Simulation summary

| Compound | Space group | System | Functional | Remark | Result |
|---|---|---|---|---|---|
| polar Pca2₁ phase of HfO₂ with 12.5 cat.% Al and compensating vacancies on 3.12% of O sites | - | (001) film with εxx = εyy = -2% in the film plane, one Hf₂₈Al₄O₆₂ SQS supercell, homogeneous reversal, former spacer layers carrying the polarization afterwards and former polar layers acting as spacers | r2SCAN+rVV10 | a more distorted form of the stress-free polar phase is lower | saddle-point volume per cation site 31.88 Å3; calculated band-gap energy (at the transition state) 4.51 eV |
| amorphous In-Zn mixed oxide with a molar In-to-Zn ratio of 2:1 | - | In atom (bonded to 5 O at 2.02 to 2.47 Å), pristine, quenched model 5 | HSE06 on r2SCAN geometries | such values missed their lab check, which had only other elements; a learned potential made the glass | ¹¹⁵In C_Q -466 MHz |
| α-cristobalite SiO₂(101) surface with 4.9 single silanol groups/nm² | - | reaction Zr-O-H* + SiH3(NiPr2) → Zr-O-SiH3* + HNiPr2 (next cycle's ligand exchange; following O-H* + ZrCl4 → O-ZrCl3* + HCl and then O-ZrCl3* + H2O → O-ZrCl2(OH)* + HCl and then O-ZrCl2(OH)* + H2O → O-ZrCl(OH)2* + HCl and then O-ZrCl(OH)2* + H2O → O-Zr(OH)3* + HCl; the grafted Zr is bonded to one O and one OH of the surface), 1.63 nm² supercell | r2SCAN+rVV10 | this method missed its lab check on barriers; a higher saddle may lie on the way; the by-product is still bonded | reverse activation barrier Ea,r with respect to the adsorbed products 0.56 eV; maximum rise in energy from any state to a later one on the full reaction and desorption profile 0.70 eV |
| zinc-blende InP | F-43m | As migration by the vacancy mechanism, path: the lowest for long-range travel, on P's site, paired with a vacancy of P, charge -1 | r²SCAN | a rival form or path lies close; it may have changed its form; this method missed its lab check | migration barrier at a hydrostatic volumetric strain of -1.5% 2.192 eV; diffusion barrier with -2% equibiaxial strain applied in the (001) plane (most favourable orientation) 2.131 eV |
| fluorinated (1̄11) face of monoclinic-phase HfO₂ carrying 18.3 fluorine atoms per square nanometer | - | C atom (bonded to 3 H and N; one of 8 alike) of intact adsorbed Sn(NMe2)4, adsorbed at a surface density of 0.76 × 10¹⁴ per cm² | r2SCAN ΔSCF on r2SCAN+rVV10 geometries | not checked against measurements; the surface is metastable, as it has a lower form; a bond of the surface opens | C 1s binding energy shift with respect to C bound to 3 H and one N in gas-phase TDMASn 1.61 eV; C 1s XPS binding energy shift due to initial-state effects, relative to C attached to 3 H and N in tetrakis(dimethylamino)tin (TDMASn) vapor 2.56 eV; final-state contribution to the C 1s core-level shift vs. C bonded to 3 H and N in gas-phase Sn(NMe2)4 -0.95 eV |
| SiC | P63mc | Ni on Si's site at the threading edge (a-type) dislocation, 4H polytype, Burgers vector 1/3⟨11-20⟩, line along [0001], glide plane (1-100), lowest core structure found, one defect per 10.1 Å of line | dielectric-dependent r2SCAN hybrid on r2SCAN geometries | the same calculation in r2SCAN missed its lab check in Si; may not be converged with the cell's size; a better reconstructed core would probably bind less | dislocation binding energy of the defect with charge -1, positive if attractive 2.41 eV |
| pristine β-Si₃N₄(0001) | - | surface N atom (bonded to 2 Si, and to C of the adsorbate; 0.3 Å below the adsorbate-free surface's top heavy atom) beside intact adsorbed hexafluorobutadiene, adsorbed at a surface density of 0.67 × 10¹⁴ per cm² | r2SCAN ΔSCF on r2SCAN+rVV10 geometries | its lab check passed, but had no case like this; the surface is metastable, as it has a lower form; at best metastable, as a reacted form is lower | N 1s binding energy (referenced to the vacuum level of the adsorbate-free surface, calibrated to one measured line) 404.44 eV; N 1s CLS relative to the substrate component 1.81 eV; initial-state contribution to the N 1s core-level shift relative to the substrate peak 1.51 eV; core-hole screening contribution to the N 1s BE shift relative to the substrate signal 0.30 eV |
| solid Yb(C11H24N3)(C5H5)2 (C11H24N3 has SMILES CC(C)[N-]C(=NC(C)(C)C)NC(C)C) | - | molecular crystal, space group Pbca, 8 formula units per primitive cell | rev-vdW-DF2 | - | average Yb-N bond distance 2.252 Å; average Yb-C bond distance 2.622 Å; minimum intermolecular C–H distance 2.69 Å; smallest intermolecular H–H separation 2.13 Å; smallest intermolecular C–C separation 3.49 Å |
| fluorite cerium(IV) oxide | - | Au replacing Ce | r2SCAN with HSE06 band edges | - | highest stable charge state 1 e |
| amorphous Ga-Zn oxide (Ga:Zn = 2:1) | - | Ga atom (bonded to 4 O; 3.28 Å from the defect) at an O vacancy (charge +2; the missing O was bonded to 2 Ga and 1 Zn; nearest metals Zn at 1.8 Å, Ga at 2.1 Å, Ga at 2.6 Å, Zn at 3.0 Å and Ga at 3.3 Å) | r²SCAN | such values missed their lab check; a learned potential made the glass | ⁷¹Ga quadrupolar coupling constant C_Q -12.7 MHz; EFG asymmetry parameter η 0.60 |
| gaseous CClI | - | name: chloroiodomethylene | binary-encounter-Bethe (BEB) theory on G0W0 levels//ωB97X-D3(BJ) | not checked against measurements | electron energy E_max at peak ionization cross section 62 eV |
| CuAl₂ | I4/mcm | randomly distributed Hf_Al substitutional defects, concentration 4% on the aluminum sublattice, 2.9 per 100 sites overall | GGA-PBEsol | many defects may have changed form on relaxing | root mean square deviation (RMSD) of atomic positions from the lattice sites 0.13 Å; ε₁,max over all cells, relative to the perfect crystal at equal volume, ±2 points 0.7 % |
| protolytic ligand substitution of IrCl₃(g) with (CH₃)₃CNH₂(g) that produces Ir((CH₃)₃CNH)Cl₂(g) and releases HCl(g) | - | - | ωB97M-V//ωB97X-D3(BJ) | - | κ(Eckart, 100 °C) at the highest triplet-path TS 1; κ(Eckart, 200 °C) at the highest triplet-path TS 1; κ(Eckart, 300 °C) at the highest triplet-path TS 1; κ(Eckart, 400 °C) at the highest triplet-path TS 1 |
| the gas-phase dissociative electron attachment e⁻ + SnCl3(NCO) → SnCl2(NCO)⁻ + Cl | - | - | CCSD(T)//ωB97X-D3(BJ) | not checked against measurements | 0 K thermochemical threshold energy -0.62 eV |
| HCN adsorbed on the N-precovered (12.1 nm⁻²), Si-terminated (112) surface of tetragonal WSi₂ | - | surface cell area 1.24 nm² | rev-vdW-DF2 | the surface itself rearranges; the layer rearranges into a lower form than its reference; the layer has a lower arrangement that the search missed; may include a further rebuilding of the surface | nearest surface Si distance from adsorbate C 1.89 Å; nearest surface Si distance from adsorbate N 1.77 Å; carbon–hydrogen bond length in the adsorbate 1.10 Å; carbon–nitrogen bond length in the adsorbate 1.37 Å |
| amorphous In-Zn mixed oxide with a molar In-to-Zn ratio of 1:2 | - | In atom (bonded to 5 O; to 6 O without the defect; 2.61 Å from the defect) at an O vacancy (charge 0; the missing O was bonded to 2 In and 2 Zn; nearest metals Zn at 2.1 Å, Zn at 2.2 Å, In at 2.3 Å, In at 2.6 Å and Zn at 3.3 Å) | LAK on r2SCAN geometries | such values missed their lab check, which had only other elements; a learned potential made the glass | ¹¹⁵In C_Q 217 MHz |
| amorphous multicomponent oxide with In, Ga and Zn cations in a mole ratio of 4:1:1 | - | In atom (bonded to 5 O and 1 H; to 6 O without the defect; 2.08 Å from the defect) at an O vacancy holding one H (charge +1; as H on metal; the missing O was bonded to 2 In, 1 Ga and 1 Zn; nearest metals Ga at 1.6 Å, Zn at 2.1 Å, In at 2.4 Å, In at 2.5 Å and Ga at 3.2 Å) | r²SCAN | such values missed their lab check, which had only other elements; a learned potential made the glass | ¹¹⁵In C_Q -160 MHz; EFG asymmetry parameter η 0.80 |
| CH₃CH(CH₃)OH(ad) → CH₃CH(CH₂)OH(ad) + H(ad) on Cp/Ru(0001) (Cp precoverage 1.9 × 10¹⁴ cm⁻²) | - | surface cell area 1.59 nm² | RPBE//rev-vdW-DF2 | the reactant is unbound in this method, so this means little | activation barrier relative to the adsorbed reactant 1.06 eV |
| α-Al₂O₃ | R3̄c | niobium substituting for aluminum (NbAl), total magnetic moment 2 μB for q = 0 and 3 μB for q = -1 | HSE | such barriers missed their lab check, and real ones can be far lower | classical thermal barrier for electron capture from the 1D configuration-coordinate model, starting charge state 0 0.18 eV; activation barrier for capture of an electron at charge 0, Marcus model 0.16 eV |
| cubic Y₂O₃ | - | zinc substituting for yttrium (ZnY), Y site with O coordination number 6 and average bond distance 2.28 Å, supercell moment 1 μB for charge -2, 0 μB for charge -3 | HSE | it has rearranged away from the named sites; one charge is never the lowest (negative U); such values missed their lab check | Franck–Condon energy EFC in final charge state -2, from the ground-state geometry of initial charge state -3 1.46 eV; S (q = -2, from the q = -3 geometry) 38; effective phonon energy ħΩ in charge state -2, along the -2/-3 configuration coordinate 34 meV; Franck–Condon energy EFC in final charge state -3, from the ground-state geometry of initial charge state -2 1.31 eV; S (q = -3, from the q = -2 geometry) 40; effective phonon energy ħΩ in charge state -3, along the -2/-3 configuration coordinate 28 meV |
| Si | - | zinc–tin complex (ZnSi–SnSi), total magnetic moment 1 μB for q = -1 and 0 μB for q = -2 | r2SCAN + one-dimensional multiphonon theory with HSE06 coupling | from an extrapolated curve; other routes probably dominate; such values missed their lab check badly, and real capture can be far faster | direct non-radiative multiphonon capture cross-section for holes at room temperature, defect initially in charge state -2 9.4e-23 cm² |
| RuTi | Pm3̄m | O bound to the Ti vacancy | PBEsol on rescaled r2SCAN geometries | not checked against measurements | log₁₀ cv for 50% O trapping at 100 °C (cv in vacancies per host atom) -18.5; log₁₀ cv for 50% O trapping at 400 °C (cv in vacancies per host atom) -10.7; log₁₀ cv for 50% O trapping at 800 °C (cv in vacancies per host atom) -7.1 |
| H-elimination step cyclo[C(CH)CCCHCH(O)]* → cyclo[C(CH)CCCCH(O)]* + H* on an Ir(100) slab | - | - | optB88-vdW//rev-vdW-DF2 | the same calculation in rev-vdW-DF2 missed its lab check | activation barrier relative to the adsorbed reactant 1.06 eV |
| amorphous multicomponent oxide with In, Ga and Zn cations in a mole ratio of 3:1:1 | - | O atom (bonded to 2 In and 2 Zn; 3.03 Å from the defect) at an O vacancy holding one H (charge +1; as H on metal; the missing O was bonded to 2 In and 2 Zn; nearest metals Zn at 1.5 Å, In at 2.2 Å, In at 2.3 Å, Zn at 2.3 Å and Zn at 3.4 Å) | HSE06 on r2SCAN geometries | such values missed their lab check; a learned potential made the glass | ¹⁷O quadrupole coupling C_Q (eQV_zz/h) -2.28 MHz |